| crystal | symmetry | theory | mean longitudinal polar phonon [meV] |
|---|---|---|---|
| CaLa2B10O19 | C2, #5 | r2SCAN | 69 |
| ordered Cd0.5Zn0.5S | Pna2_1, #33 | r2SCAN | 38 |
| ScInS3 | Cmc2_1, #36 | r2SCAN+rVV10 and r2SCAN | 41 |
| Pb2(BO3)Br | P321, #150 | r2SCAN | 29 |
| Sr2Ta2O7 | Fd-3m, #227 | r2SCAN | 73 |
| ordered Cd0.5Zn0.5Te | R3m, #160 | r2SCAN+rVV10 and r2SCAN | 22 |
| demicheleite-(Cl) (BiSCl) | Pnma | r2SCAN+rVV10 and r2SCAN | 24 |
| AuOF | R-3, #148 | r2SCAN | 42 |
| Nb2Pt3S8 | Pbam, #55 | r2SCAN | 19 |
| AgCuGa2O4 | P-6m2 | r2SCAN | 66 |
| IrSi3P2 | P1, #1 | r2SCAN | 36 |
| CsNdS2 | P6_3/mmc, #194 | r2SCAN+rVV10 and r2SCAN | 33 |
| BaH2TeO2F4 | Pmn2_1, #31 | r2SCAN | 46 |
| Sm2O2Te | I4/mmm, #139 | r2SCAN | 33 |
| ZnCo2O4 | Fd-3m | r2SCAN+U | 68 |
| Cs2MgH4 | I4/mmm, #139 | r2SCAN | 99 |
| ZnBeS2 | P-4m2, #115 | r2SCAN | 55 |
| AlGeTe | R-3m, #166 | r2SCAN+rVV10 and r2SCAN | 35 |
| Ca6N2Se3 | R-3c, #167 | r2SCAN | 41 |
| β-SiB3 | - | r2SCAN | 43 |
| SrCd2P2 | P-3m1, #164 | r2SCAN | 34 |
| Ca2CuZn2As3 | P6_3/mmc, #194 | r2SCAN | 28 |
| ordered CdGe0.5Si0.5P2 | I-4, #82 | r2SCAN | 40 |
| KErO2 | R-3m, #166 | r2SCAN | 63 |
| YPtSb | F-43m, #216 | r2SCAN | 19 |
| Sm2O2S | P-3m1, #164 | r2SCAN | 57 |
| ScAuGe | F-43m, #216 | r2SCAN | 27 |
| SrSnS3 | Pnma, #62 | r2SCAN | 33 |
| Ba2ZrF8 | Pnma, #62 | r2SCAN | 41 |
| CaLaPS | R3m, #160 | r2SCAN+rVV10 and r2SCAN | 38 |
| RbBi2Br7 | P-1, #2 | r2SCAN+rVV10 and r2SCAN | 16 |
| TaAsO4 | P-1, #2 | r2SCAN | 76 |